rev-vdW-DF2 predicts that the band of the O-H stretch of weakly hydrogen-bonded OH bonded to Si (the higher in wavenumber of 2 such; 2 modes per cell) at the reacting site before the step O-H* + HfCp(NMe2)3 → O-Hf(C5H5)(NMe2)2* + HNMe2 on Q³ α-cristobalite SiO2(101) surface (4.9 SiOH nm⁻²) (1.6 nm² cell) (remark: not checked against measurements) has an infrared intensity (per cell, field normal to the surface) of 5.0 km/mol.

r2SCAN+rVV10 predicts that the band of the rock of CH3 bonded to Si (mixed with the antisymmetric Si-C stretch of CH3 bonded to Si; the 3rd highest in wavenumber of 3 such; 2 modes per cell) at the reacting site after the step SiMe3Cl → SiMe3* + Cl* on bare Si(100), with buckled dimers (p(2×2)) (1.2 nm² cell) (remark: not checked against measurements; the product may have lower forms) has an infrared intensity (per cell, field normal to the surface) of 0.0 km/mol.

DFT (PBEsol) gives the band of the rock of CH3 bonded to N (mixed with the antisymmetric N-C stretch of CH3 bonded to N; the 2nd highest in wavenumber of 3 such; 2 modes per cell) at the reacting site after the step N-H* + HfCp(NMe2)3 → N-Hf(C5H5)(NMe2)2* + HNMe2 on β-Si3N4(0001) surface terminated with 6.0 NH2 and 6.0 NH per nm² (1.5 nm² cell) (remark: not checked against measurements; the product may have lower forms; rough, from few k-points) an infrared intensity (per cell, summed over both in-plane directions) of 4.9 km/mol.

DFT (PBEsol) gives the band of the Hf-Cl stretch of Cl bonded to Hf (one mode per cell) at the reacting site after the step O-HfCl3* + H2O → O-HfCl2(OH)* + HCl (earlier: HfCl4 binds at O-H and loses Cl as HCl) on OH-terminated monoclinic ZrO2(-111) (4.5 bridging OH nm⁻²) (1.3 nm² cell) (remark: not checked against measurements; the product may have lower forms; less sure, as it couples to atoms that were held; rough, from few k-points) an infrared intensity (per cell, summed over both in-plane directions) of 79 km/mol.

DFT (PBEsol) predicts that the band of the O-H stretch of OH bonded to three La (the lower in wavenumber of 2 such; one mode per cell) at the reacting site before the step O-H* + MoO2Cl2 → O-MoO2Cl* + HCl on hydroxylated hexagonal La2O3(0001) at a coverage of 10.0 OH per nm² (1.2 nm² cell) (remark: not checked against measurements; one of several forms of this termination; rough, from few k-points) has an infrared intensity (per cell, summed over both in-plane directions) of 9.9 km/mol.

r2SCAN+rVV10 predicts that the band of the bend of OH bonded to two Hf (the 2nd highest in wavenumber of 4 such; one mode per cell) at the reacting site after the step O-H* + O-HfCl3* → (O)2HfCl2* + HCl (earlier: HfCl4 binds at O-H and loses Cl as HCl; one surface proton had also moved) on OH-terminated monoclinic HfO2(001) (7.6 bridging OH nm⁻²) (1.1 nm² cell) (remark: not checked against measurements; the product may have lower forms) has an infrared intensity (per cell, field normal to the surface) of 52 km/mol.

r2SCAN+rVV10 predicts that the band of the Al-O stretch of O bonded to two Al and Hf (mixed with the bend of CH bonded to two C; one mode per cell) at the reacting site after the step O-H* + Hf(MeCp)2Me(OMe) → O-Hf(MeCp)2(OMe)* + CH4 on hydroxylated alpha-Al2O3 (0001) carrying 15.3 × 10¹⁴ bridging OH/cm² (1.4 nm² cell) (remark: not checked against measurements; the product may have lower forms) has an infrared intensity (per cell, field normal to the surface) of 65 km/mol.

r2SCAN+rVV10 predicts that the band of the skeletal bend at C bonded to O, two Ru and W (mixed with the Ru-O stretch of O bonded to C and Ru; one mode per cell) at the reacting site after the step W(CO)5* → W(CO)4* + CO* (earlier: W(CO)6 dissociates at its bond to CO) on clean Ru(0001) surface (1.0 nm² cell) (remark: not checked against measurements; the product may have lower forms) has an infrared intensity (per cell, field normal to the surface) of 0.6 km/mol.

DFT (PBEsol) gives the band of the S-H stretch of weakly hydrogen-bonded SH bonded to Ge (one mode per cell) at the reacting site after the step S-H* + MoO2Cl2 → S-MoO2Cl* + HCl on Ge(100)-(2×1) with coadsorbed SH and H (one pair per dimer, all SH along one edge of the dimer row) (1.3 nm² cell) (remark: not checked against measurements; the product may have lower forms) an infrared intensity (per cell, field normal to the surface) of 0.1 km/mol.

r2SCAN+rVV10 gives the band of the antisymmetric C-H stretch of CH3 bonded to C (4 modes per cell) at the reacting site before the step O-SiH2(NEt2)* + H2O → O-SiH2(OH)* + HNEt2 (earlier: SiH2(NEt2)2 binds at O-H and loses NEt2 as HNEt2) on a-InGaZnO4 (6.9 OH/nm²) (1.2 nm² cell) (remark: not checked against measurements; one small patch, and a learned potential made the glass) an infrared intensity (per cell, field normal to the surface) of 40 km/mol.

DFT (PBEsol) predicts that the band of the umbrella of CH3 bonded to Si (3 modes per cell) at the reacting site after the step SiMe3(NMe2) → SiMe3* + NMe2* on InP(110) (bare) (1.5 nm² cell) (remark: not checked against measurements; the product may have lower forms; rough, from few k-points) has an infrared intensity (per cell, summed over both in-plane directions) of 190 km/mol.

rev-vdW-DF2 gives the band of the rock of CH3 bonded to N (the highest in wavenumber of 4 such; one mode per cell) at the reacting site before the step NMe2* + H* → HNMe2 (earlier: HNMe2 dissociates at a bond to H) on clean Mo(110) surface (1.1 nm² cell) (remark: not checked against measurements) an infrared intensity (per cell, field normal to the surface) of 6.0 km/mol.

DFT (PBEsol) predicts that the band of the symmetric W-N stretch of N bonded to two C and two W (mixed with the torsion of CH3 bonded to N; one mode per cell) at the reacting site after the step SiMe3(NMe2) → SiMe3* + NMe2* on W(110)-(2×1)-O surface, 0.5 ML O in threefold hollows (1.1 nm² cell) (remark: not checked against measurements; the product may have lower forms) has an infrared intensity (per cell, field normal to the surface) of 0.3 km/mol.

DFT (PBEsol) gives the band of the Ga-N stretch of NH bonded to Ga and Si (mixed with the Si-N stretch of NH bonded to Ga and Si; one mode per cell) at the reacting site after the step N-H* + SiMe3(NMe2) → N-SiMe3* + HNMe2 on (10-10) surface of GaN with one NH2 group bonded to each outermost gallium and one hydrogen atom to each outermost nitrogen (1.0 nm² cell) (remark: not checked against measurements; another conformer than in r2SCAN+rVV10; the product may have lower forms; rough, from few k-points) an infrared intensity (per cell, summed over both in-plane directions) of 110 km/mol.

rev-vdW-DF2 predicts that the band of the antisymmetric C-H stretch of CH3 bonded to N (the lower in wavenumber of 2 such; 8 modes per cell) at the reacting site after the step O-H* + Hf(NMe2)4 → O-Hf(NMe2)3* + HNMe2 on Si0.5Ge0.5(100), dimers OH-terminated on Si and H-terminated on Ge, alternating sides along the row (1.2 nm² cell) (remark: not checked against measurements; one random arrangement of the alloy; the product may have lower forms) has an infrared intensity (per cell, field normal to the surface) of 170 km/mol.